* Ti5Al2 [C2/m], at 12 GPa: DFT-LDA average volume per atom 14.5 Å3/atom
* CsICl2 [P63/mmc], same cell size and shape as RbICl2: DFT (PBEsol) low-frequency dielectric constant 4.8
* CaSnS2 [P4/mmm], +1.5% equibiaxial strain in (001): r2SCAN meta-GGA strain perpendicular to the (001) plane -0.442 %
* Hf2N2S [Immm], -2.4% uniaxial deformation along [010]: r2SCAN meta-GGA average volume per atom 16.3 Å3/atom
* InGa2B2As5 [R3m]: r2SCAN meta-GGA average volume per atom 20.1 Å3/atom
* LiLa2CuO2S2 [P-4m2], -1.6% equibiaxial strain in (100): DFT (PBEsol) strain-induced change in total energy 4.549 meV per atom, mean biaxial stress (tension positive) -2.828 GPa
* L12 VIr3: optB88-vdW calculated energy band gap 0.00 eV
* MgIr2Sn2 [P-3m1], +0.75% equibiaxial strain in (11-20): r2SCAN meta-GGA lowest zone-centre optic mode frequency (negative when imaginary) 74.93 1/cm
* Zn4S3Se [I4/mmm]: r2SCAN meta-GGA (remark: without LO-TO splitting) highest-frequency Γ mode without LO–TO splitting 269 1/cm
* WHf3Te8 [P-6m2]: r2SCAN-L (remark: doubtful: it includes the strain energy of another functional's geometry) formation energy from the elements -0.59 eV/atom
* PdPtIn2 [Fm-3m]: r2SCAN meta-GGA (remark: without LO-TO splitting) highest-frequency Γ mode without LO–TO splitting 145 1/cm
* CuTl3P2Te2 [P-4m2]: PET-OMat-S+D3(BJ) (machine-learned potential) (remark: without LO-TO splitting) highest-frequency Γ mode without LO–TO splitting 271 1/cm
* Cr2AlB [P63/mmc], -0.8% uniaxial deformation along [11-20]: DFT (PBEsol) average volume per atom 11.1 Å3/atom
* Au2In2BiSb [R3m]: AM05 (remark: doubtful: it includes the strain energy of another functional's geometry) formation energy from the elements -0.09 eV/atom
* CsRb5Au2Br4 [C2/m], -1% equibiaxial strain in (001): DFT (PBEsol) average volume per atom 40.9 Å3/atom
* Mg2LaPd2 [I4/mmm]: DFT (PBEsol) lowest zone-centre optic mode frequency (negative when imaginary) 76.76 1/cm, basal-plane ρe-ph at 300 K 14.76 μΩ cm, c-axis ρe-ph at 300 K 14.44 μΩ cm, electron-phonon mass enhancement parameter λ 0.283, electron mean free path (EMFP) at 300 K 10.32 nm